## cubic boron nitride, W incorporated on the B sublattice, neutral charge state, 1 unpaired electron, defect concentration 1 × 10²⁰ cm⁻³
PBEsol (partly with r2SCAN force constants) + T-matrix and Boltzmann transport results
remark: the same calculation in r2SCAN missed its lab check; leaves out scattering by the defect's spin or reorientation; from a small supercell, whose images affect the defect strongly; the force constants are rough; sensitive to a small gap between the defect's levels
mean phonon relaxation rate due to defect scattering at 3 THz: 100 ns⁻¹
mean phonon relaxation rate due to defect scattering at 4 THz: 420 ns⁻¹
mean phonon relaxation rate due to defect scattering at 6 THz: 39 ns⁻¹
mean phonon relaxation rate due to defect scattering at 8 THz: 46 ns⁻¹
mean phonon relaxation rate due to defect scattering at 12 THz: 110 ns⁻¹
mean phonon relaxation rate due to defect scattering at 16 THz: 150 ns⁻¹

## diamond cubic silicon (space group Fd-3m, #227), substitutional Co dopant, net charge +1 per defect, number density 1 x 10^20/cm^3, scattering by free charge carriers excluded
HSE06 (partly with r2SCAN force constants) + T-matrix and Boltzmann transport results
remark: the same calculation in r2SCAN missed its lab check on dopants that give free carriers; from a small supercell, whose images affect the defect strongly
mean phonon relaxation rate due to defect scattering at 1 THz: 0.12 ns⁻¹
mean phonon relaxation rate due to defect scattering at 1.5 THz: 0.65 ns⁻¹
mean phonon relaxation rate due to defect scattering at 2 THz: 2.7 ns⁻¹
mean phonon relaxation rate due to defect scattering at 3 THz: 210 ns⁻¹
mean phonon relaxation rate due to defect scattering at 4 THz: 95 ns⁻¹
mean phonon relaxation rate due to defect scattering at 6 THz: 100 ns⁻¹

## 4H-SiC (space group P63mc), Y on Si's site, 4H polytype, quasi-cubic (k) Si site, charge -1, no free-carrier scattering, 1e20 defects/cm³
r2SCAN + T-matrix and Boltzmann transport results
remark: this method missed its lab check on dopants that give free carriers; the defect's scattering is probably a little low
mean phonon relaxation rate due to defect scattering at 2 THz: 1.4 ns⁻¹
mean phonon relaxation rate due to defect scattering at 3 THz: 25 ns⁻¹
mean phonon relaxation rate due to defect scattering at 4 THz: 770 ns⁻¹
mean phonon relaxation rate due to defect scattering at 6 THz: 90 ns⁻¹
mean phonon relaxation rate due to defect scattering at 8 THz: 89 ns⁻¹
mean phonon relaxation rate due to defect scattering at 12 THz: 81 ns⁻¹

## C (space group Fd-3m), interstitial Mo, neutral, 1e20 defects/cm³
r2SCAN + T-matrix and Boltzmann transport results
remark: this method missed its lab check
mean phonon relaxation rate due to defect scattering at 4 THz: 5.4 ns⁻¹
mean phonon relaxation rate due to defect scattering at 6 THz: 110 ns⁻¹
mean phonon relaxation rate due to defect scattering at 8 THz: 680 ns⁻¹
mean phonon relaxation rate due to defect scattering at 12 THz: 100 ns⁻¹
mean phonon relaxation rate due to defect scattering at 16 THz: 180 ns⁻¹
mean phonon relaxation rate due to defect scattering at 24 THz: 170 ns⁻¹

## ZB gallium arsenide, Er incorporated on the Ga sublattice, charge state 0, 1×10²⁰ defects per cm³
r2SCAN + T-matrix and Boltzmann transport results
remark: this method missed its lab check
mean phonon relaxation rate due to defect scattering at 0.5 THz: 0.16 ns⁻¹
mean phonon relaxation rate due to defect scattering at 1 THz: 6.2 ns⁻¹
mean phonon relaxation rate due to defect scattering at 1.5 THz: 190 ns⁻¹
mean phonon relaxation rate due to defect scattering at 2 THz: 96 ns⁻¹
mean phonon relaxation rate due to defect scattering at 3 THz: 52 ns⁻¹
mean phonon relaxation rate due to defect scattering at 4 THz: 6.5 ns⁻¹

## zincite (zinc oxide), As incorporated on the Zn sublattice, net charge +3 per defect, number density 1 x 10^20/cm^3, scattering by free charge carriers excluded
HSE06 (partly with r2SCAN force constants) + T-matrix and Boltzmann transport results
remark: the same calculation in r2SCAN missed its lab check on dopants that give free carriers; the defect's scattering is probably a little low; the longest shear waves are probably too slow
mean phonon relaxation rate due to defect scattering at 0.5 THz: 0.052 ns⁻¹
mean phonon relaxation rate due to defect scattering at 1 THz: 0.86 ns⁻¹

## beta-silicon nitride, Pt incorporated on the Si sublattice, defect charge -4, Pt in a relaxed off-site position, scattering by free carriers excluded, 1e20 defects per cm³
PBEsol (partly with r2SCAN force constants) + T-matrix and Boltzmann transport results
remark: the same calculation in r2SCAN missed its lab check on dopants that give free carriers; the defect's scattering is probably a little low; this method makes the pure crystal's conductivity far too high
mean phonon relaxation rate due to defect scattering at 2 THz: 96 ns⁻¹
mean phonon relaxation rate due to defect scattering at 3 THz: 350 ns⁻¹
mean phonon relaxation rate due to defect scattering at 4 THz: 310 ns⁻¹
mean phonon relaxation rate due to defect scattering at 6 THz: 200 ns⁻¹
mean phonon relaxation rate due to defect scattering at 8 THz: 240 ns⁻¹
mean phonon relaxation rate due to defect scattering at 12 THz: 240 ns⁻¹

## zincblende indium arsenide (space group F-43m, #216), interstitial F, net charge -1 per defect, number density 1 x 10^20/cm^3, scattering by free charge carriers excluded
PBEsol (partly with r2SCAN force constants) + T-matrix and Boltzmann transport results
remark: the same calculation in r2SCAN missed its lab check on dopants that give free carriers; the defect's scattering is probably a little low; the host's gap nearly or wholly closes in this functional
mean phonon relaxation rate due to defect scattering at 0.5 THz: 0.096 ns⁻¹
mean phonon relaxation rate due to defect scattering at 1 THz: 4.2 ns⁻¹
mean phonon relaxation rate due to defect scattering at 1.5 THz: 41 ns⁻¹
mean phonon relaxation rate due to defect scattering at 2 THz: 24 ns⁻¹

## wurtzite gallium nitride (space group P63mc, #186), Si incorporated on the N sublattice, net charge -1 per defect, number density 1 x 10^20/cm^3, scattering by free charge carriers excluded
PBEsol (partly with r2SCAN force constants) + T-matrix and Boltzmann transport results
remark: the same calculation in r2SCAN missed its lab check on dopants that give free carriers; the defect's scattering is probably a little low; the change in the bonds probably reaches beyond the atoms calculated
mean phonon relaxation rate due to defect scattering at 1 THz: 0.12 ns⁻¹
mean phonon relaxation rate due to defect scattering at 1.5 THz: 0.66 ns⁻¹
mean phonon relaxation rate due to defect scattering at 2 THz: 2.6 ns⁻¹
mean phonon relaxation rate due to defect scattering at 3 THz: 36 ns⁻¹
mean phonon relaxation rate due to defect scattering at 4 THz: 100 ns⁻¹
mean phonon relaxation rate due to defect scattering at 6 THz: 72 ns⁻¹

## periclase (magnesium oxide), C incorporated on the Mg sublattice, 1 × 10²⁰ defects per cm³ in the -2 charge state, 2 unpaired spins each, carbon displaced to an interstitial-like position next to its vacated site, excluding scattering by free carriers
HSE06 (partly with r2SCAN force constants) + T-matrix and Boltzmann transport results
remark: the same calculation in r2SCAN missed its lab check on dopants that give free carriers; the defect's scattering is probably a little low; leaves out scattering by the defect's spin or reorientation
mean phonon relaxation rate due to defect scattering at 2 THz: 24 ns⁻¹
mean phonon relaxation rate due to defect scattering at 3 THz: 260 ns⁻¹
mean phonon relaxation rate due to defect scattering at 4 THz: 320 ns⁻¹
mean phonon relaxation rate due to defect scattering at 6 THz: 290 ns⁻¹
mean phonon relaxation rate due to defect scattering at 8 THz: 250 ns⁻¹
mean phonon relaxation rate due to defect scattering at 12 THz: 270 ns⁻¹

## 3C-gallium phosphide, As incorporated on the Ga sublattice, charge state 0, 1×10²⁰ defects per cm³
r2SCAN + T-matrix and Boltzmann transport results
remark: this method missed its lab check
mean phonon relaxation rate due to defect scattering at 0.5 THz: 0.24 ns⁻¹
mean phonon relaxation rate due to defect scattering at 1 THz: 5.6 ns⁻¹
mean phonon relaxation rate due to defect scattering at 1.5 THz: 71 ns⁻¹
mean phonon relaxation rate due to defect scattering at 2 THz: 290 ns⁻¹
mean phonon relaxation rate due to defect scattering at 3 THz: 73 ns⁻¹

## wurtzite AlN (space group P63mc), Pb on Al's site, charge +1, no free-carrier scattering, 1e20 defects/cm³
r2SCAN + T-matrix and Boltzmann transport results
remark: this method missed its lab check on dopants that give free carriers; the defect's scattering is probably a little low
mean phonon relaxation rate due to defect scattering at 2 THz: 18 ns⁻¹
mean phonon relaxation rate due to defect scattering at 3 THz: 890 ns⁻¹
mean phonon relaxation rate due to defect scattering at 4 THz: 150 ns⁻¹
mean phonon relaxation rate due to defect scattering at 6 THz: 61 ns⁻¹
mean phonon relaxation rate due to defect scattering at 8 THz: 81 ns⁻¹
mean phonon relaxation rate due to defect scattering at 12 THz: 85 ns⁻¹

## monoclinic hafnia, Ti incorporated on the Hf sublattice, charge state 0, 1×10²⁰ defects per cm³
r2SCAN + T-matrix and Boltzmann transport results
remark: this method missed its lab check; the host's anharmonic force constants fit less well than usual
mean phonon relaxation rate due to defect scattering at 1.5 THz: 1.1 ns⁻¹
mean phonon relaxation rate due to defect scattering at 2 THz: 3.1 ns⁻¹
mean phonon relaxation rate due to defect scattering at 3 THz: 14 ns⁻¹
mean phonon relaxation rate due to defect scattering at 4 THz: 32 ns⁻¹
mean phonon relaxation rate due to defect scattering at 6 THz: 51 ns⁻¹
mean phonon relaxation rate due to defect scattering at 8 THz: 83 ns⁻¹

## cubic boron arsenide, Fe incorporated on the B sublattice, neutral charge state, 1 unpaired electron, defect concentration 1 × 10²⁰ cm⁻³
PBEsol (partly with r2SCAN force constants) + T-matrix and Boltzmann transport results
remark: the same calculation in r2SCAN missed its lab check; leaves out scattering by the defect's spin or reorientation; rough, as its spin state depends on the k-points
mean phonon relaxation rate due to defect scattering at 1.5 THz: 200 ns⁻¹
mean phonon relaxation rate due to defect scattering at 2 THz: 330 ns⁻¹
mean phonon relaxation rate due to defect scattering at 3 THz: 60 ns⁻¹
mean phonon relaxation rate due to defect scattering at 4 THz: 130 ns⁻¹
mean phonon relaxation rate due to defect scattering at 6 THz: 71 ns⁻¹
mean phonon relaxation rate due to defect scattering at 8 THz: 52 ns⁻¹

## zincblende aluminum arsenide, O incorporated on the As sublattice, defect charge -1, O in a relaxed off-site position, scattering by free carriers excluded, 1e20 defects per cm³
r2SCAN + T-matrix and Boltzmann transport results
remark: this method missed its lab check on dopants that give free carriers; the defect's scattering is probably a little low
mean phonon relaxation rate due to defect scattering at 0.5 THz: 0.066 ns⁻¹
mean phonon relaxation rate due to defect scattering at 1 THz: 1.2 ns⁻¹
mean phonon relaxation rate due to defect scattering at 1.5 THz: 7.1 ns⁻¹
mean phonon relaxation rate due to defect scattering at 2 THz: 28 ns⁻¹
mean phonon relaxation rate due to defect scattering at 3 THz: 73 ns⁻¹
mean phonon relaxation rate due to defect scattering at 4 THz: 110 ns⁻¹

## cubic indium phosphide (space group F-43m, #216), Er incorporated on the In sublattice, charge state 0, 1×10²⁰ defects per cm³
PBEsol (partly with r2SCAN force constants) + T-matrix and Boltzmann transport results
remark: the same calculation in r2SCAN missed its lab check
mean phonon relaxation rate due to defect scattering at 0.5 THz: 0.16 ns⁻¹
mean phonon relaxation rate due to defect scattering at 1 THz: 5.5 ns⁻¹
mean phonon relaxation rate due to defect scattering at 1.5 THz: 89 ns⁻¹
mean phonon relaxation rate due to defect scattering at 2 THz: 38 ns⁻¹
mean phonon relaxation rate due to defect scattering at 3 THz: 2.4 ns⁻¹